DFT results

ωB97M-V/C-PCM//B3LYP-D4 predicts that the formation of SiF₃(OH) and Zr(OH)₄ from H₂O and Zr(OH)₃(OSiF₃) in aqueous solution (1 mol dm⁻³ in pure water, undissociated forms, no explicit solvent) (remark: checked against only a few measurements) has a Gibbs free energy of reaction at 25 °C of 22.2 kJ/mol.